isolated neutral Be–Ar diatomic system, lowest-energy electronic state found
functional: scalar-relativistic r2SCAN
highest occupied orbital energy (3.5 Å apart): -5.67 eV

amorphous WO₃ surface bearing 4.1 OH groups per square nanometer, a model of the native oxide on W metal, bis(cyclopentadienyl)dimethylhafnium adsorbed, 1.46 nm² of surface per supercell
functional: transition-state theory on r2SCAN+rVV10
remark: not checked against measurements; one patch of a glass that a learned potential made
Arrhenius activation energy of molecular desorption (250 °C): 0.83 eV
log10 of the prefactor of molecular desorption in s⁻¹ (250 °C): 17.8
log10 of the rate constant of molecular desorption in s⁻¹ (150 °C): 7.9
log10 of the rate constant of molecular desorption in s⁻¹ (250 °C): 9.8
log10 of the rate constant of molecular desorption in s⁻¹ (350 °C): 11.1
log10 of the rate constant of molecular desorption in s⁻¹ (450 °C): 12.0

K2Cu5Te5 (Cmcm), r2SCAN structure, axes a < b < c
functional: LAK
remark: without dispersion, so weakly bound layers or chains may lie too far apart
mean Fermi velocity: 5.44 ×10⁵ m/s

rhombohedral ZnInGaO₄ (R3m), Sb incorporated on the Zn sublattice, ordered model, q = +3, n_def = 1×10²⁰ cm⁻³, T = 300 K, BTE-RTA without phonon-carrier scattering
functional: PBEsol (partly with r2SCAN force constants) + T-matrix and Boltzmann transport
remark: the same calculation in r2SCAN missed its lab check on dopants that give free carriers; the defect's scattering is probably a little low; the real, disordered material conducts heat much less well
phonon frequency (below which 50% of the heat is carried): 1.3 THz
phonon mean free path (below which 50% of the heat is carried): 260 nm

bare Mo(110), P atom (bonded to 4 Mo of the surface) of reacted PH3 (split into P (on Mo) and 3 × H (on Mo)), coverage 0.89 per nm²
functional: r2SCAN on r2SCAN+rVV10 geometries
remark: other products may be lower
Bader charge of P (ground state): -0.74 e
Bader charge of P (with the core hole, counting its charge): -0.86 e
adsorbate's gain of Bader electrons with the core hole (which overstates the charge transfer): 1.12

wet-etch step in which aqueous HF₂⁻ breaks the Si-H bond of SiGe (modeled as the cluster Si(GeH₃)₂F-H), associative pathway, 3 additional explicit waters, etchant concentration 1 mol/L
functional: PBE0-D3(BJ)/SMD//B3LYP-D4
remark: this method missed its lab check
Gibbs energy of the reactant complex relative to the separated reactants (25 °C): 27.5 kJ/mol
Gibbs energy of the first intermediate relative to the separated reactants (adduct, 25 °C): 18.9 kJ/mol
Gibbs energy of the second transition state relative to the separated reactants (Si-F forms and H transfer, 25 °C): 62.6 kJ/mol
Gibbs energy of the second intermediate relative to the separated reactants (adduct, 25 °C): 55.3 kJ/mol
Gibbs energy of the third transition state relative to the separated reactants (Si-H breaks and H transfer, 25 °C): 60.4 kJ/mol
Gibbs energy of the product complex relative to the separated reactants (25 °C): -67.4 kJ/mol

a free-standing (001) film of 6 cation layers cut from tetragonal (P42/nmc) HfO2, indexed on a 3.6 × 3.6 × 5.2 Å cell, with 2 × (O replaced by NH) on each face per 25 Å² cell
functional: r2SCAN+rVV10
remark: not checked against measurements; it may have no barrier to the lower form; only metastable
spacing between cation layers 1 and 2 (counted from the surface, mean of both faces): 2.562 Å
spacing between cation layers 2 and 3 (counted from the surface, mean of both faces): 2.591 Å
spacing between cation layers 3 and 4 (counted from the surface, mean of both faces): 2.586 Å

amorphous SiO2 with 4.1 OH per nm², reaction O-H* + ZrCp(NMe2)3 → O-Zr(C5H5)(NMe2)2* + HNMe2 (with further changes of bonds; ZrCp(NMe2)3 = (cyclopentadienyl)tris(dimethylamido)zirconium), 1.45 nm² cell
functional: optB88-vdW//r2SCAN+rVV10
remark: not checked against measurements; one patch of a glass that a learned potential made; other bonds change too; the slab has a lower form
reaction energy (from the separated reactants to the separated products): -2.32 eV

gaseous Si(NMe2)2(NEtMe), name: bis(dimethylamido)(ethylmethylamido)silicon
functional: ωB97M-V without VV10//ωB97X-D3(BJ)
dipole moment: 1.03 D

gas-phase dissociation Hacac → CH3C(O)CHC(CH2)OH + H, parent molecule: acetylacetone (enol)
functional: ωB97M-V//ωB97X-D3(BJ)
remark: not checked against measurements
bond dissociation energy at 0 K: 3.89 eV

isolated neutral Si–Ag diatomic system, lowest state identified, spin-unrestricted SCF
functional: scalar-relativistic r2SCAN
expectation value of S² (1.1 Å apart): 3.76
expectation value of S² (1.2 Å apart): 3.76
expectation value of S² (1.3 Å apart): 3.76
expectation value of S² (1.4 Å apart): 3.76
expectation value of S² (1.5 Å apart): 3.76
expectation value of S² (1.6 Å apart): 0.76

gas-phase dissociative ionization e⁻ + TiF4(PMe3) → TiF4 + PMe3⁺ + 2 e⁻
functional: B2GP-PLYP-D3(BJ)//ωB97X-D3(BJ)
remark: not checked against measurements
thermochemical threshold energy at 0 K: 8.43 eV

clean (0001) face of Al₂O₃ in the alpha phase, C atom (in C9H24HfN3; bonded to 3 H and N; one of 3 alike) of the adsorbed product of the step Hf(NEtMe)4 → Hf(NEtMe)3* + NEtMe*, adsorbed at a surface density of 0.73 × 10¹⁴ per cm²
functional: PBEsol ΔSCF on r2SCAN+rVV10 geometries
remark: its lab check passed, but had no case like this; the product may have lower forms
core-level C 1s binding energy (from the vacuum level of the adsorbate-free surface, calibrated to one measured line): 290.38 eV

a bilayer of α-In2Se3 (fourfold side down) in AbBcA CbBaC stacking, sites lettered from the bottom, anions in capitals
functional: rev-vdW-DF2 with spin-orbit coupling
remark: not checked against measurements; rough, as the gap is nearly or fully closed; a layer's own planes slip at some shifts, so it may keep its form only by symmetry
computed band gap: 0.02 eV

an isolated pair of neutral K and Xe atoms, lowest electronic state found, relative to the separate atoms
functional: scalar-relativistic LDA
remark: not checked against measurements
interaction energy (2 Å apart): 7.756 eV
interaction energy (2.2 Å apart): 4.061 eV
interaction energy (2.4 Å apart): 2.064 eV
interaction energy (2.6 Å apart): 1.012 eV
interaction energy (2.8 Å apart): 0.472 eV
interaction energy (3 Å apart): 0.201 eV

3C-SiC, Pt incorporated on the C sublattice, q = +1, 1 unpaired spin, defect density 1e20 cm⁻³, without phonon-carrier scattering
functional: HSE06 (partly with r2SCAN force constants) + T-matrix and Boltzmann transport
remark: the same calculation in r2SCAN missed its lab check on dopants that give free carriers; leaves out scattering by the defect's spin or reorientation; from a small supercell, whose images affect the defect strongly
lattice thermal conductivity at 300 K (with only the defect's mass change): 168 W/(m K)

AlN(0001), with NH2 on three in four of the top Al atoms and NH3 on the rest, carrying the product of Mo(CO)6 → Mo(CO)5* + CO, reaction Mo(CO)5* + H2 → Mo(CO)5(H2) (which leaves the surface), lateral cell area 1.00 nm², under 10 Pa of gas
functional: transition-state theory on HSE06-D3(BJ)//r2SCAN+rVV10
remark: not checked against measurements; the polar slab has an unscreened field
Arrhenius activation energy of the reaction from the adsorbed state (250 °C): 0.96 eV
log10 of the rate constant of the reaction from the adsorbed state in s⁻¹ (250 °C): 2.1
log10 of the reverse rate constant in s⁻¹ (250 °C): 8.4
log10 of the reaction probability per collision (250 °C): -9.8

Si₃Ge (space group P-4m2) in which Al replaces 1.56% of the Ge atoms (1.9×10²⁰ cm⁻³), ordered alloy supercell, periodic charge-neutral doping, pristine r2SCAN lattice constants, SOC not included
functional: TASK on r2SCAN geometries
remark: not checked against measurements
energy of the conduction valley at 0.33 of the way from Γ to Z relative to the band edge (undoped host): 0.254 eV
change on doping in the energy of the conduction valley at 0.33 of the way from Γ to Z relative to the band edge: -0.007 eV

isolated neutral C–Rb diatomic system, lowest state identified, spin-unrestricted SCF
functional: scalar-relativistic r2SCAN
expectation value of S² (0.9 Å apart): 0.76
expectation value of S² (1 Å apart): 0.76
expectation value of S² (1.1 Å apart): 0.76
expectation value of S² (1.2 Å apart): 0.76
expectation value of S² (1.3 Å apart): 0.76
expectation value of S² (1.4 Å apart): 0.76

gaseous Fe(CO)4, name: tetracarbonyliron
functional: r2SCAN-D4//ωB97X-D3(BJ)
remark: a ground state's spin is unsure
adiabatic ionization energy: 7.74 eV

reaction (Cp)* → cyclo[CCHCHCHCH]* + H* on Si-terminated tetragonal MoSi2(112)
functional: RPBE//rev-vdW-DF2
remark: not checked against measurements; the surface itself rearranges
reaction energy (each species adsorbed separately): 0.04 eV

AlN (wurtzite), Mg content 8.33% and Zr content 8.33% of cation sites, film orientation (0001), -1% biaxial strain, Al₄₀Mg₄Zr₄N₄₈ simulation cell, one quasi-random structure
functional: GGA-PBEsol
remark: the same calculation in r2SCAN+rVV10 missed its lab check
optical permittivity perpendicular to c: 4.97
optical permittivity along c: 5.27

W(110)/a-Al₂O₃/W(110) stack with 6.2 extra O atoms per nm², O atom (bonded to 3 Al at 1.75 to 1.83 Å; 3.3 Å into the amorphous Al2O3 from the electrode's outer plane) in a stack
functional: r2SCAN ΔSCF
remark: atoms' shifts narrowly missed their lab check; one small model of the interface; the stack has a lower, rebuilt form; the shift's zero is unsure by a few tenths of an eV
core-level O 1s binding-energy shift (relative to the mean line 3 to 5.5 Å from the metal in the amorphous Al2O3): 0.00 eV

the transition state for diffusion of Si into the Al-terminated Al3Ta(110) surface, 1.4 Si atoms/nm², between its most stable site on the surface and that 2.15 to 5 Å deep
functional: rev-vdW-DF2
remark: the saddle leads to a state with a displaced host atom
largest displacement of a host atom: 1.03 Å
strain energy of the host lattice: 4.02 eV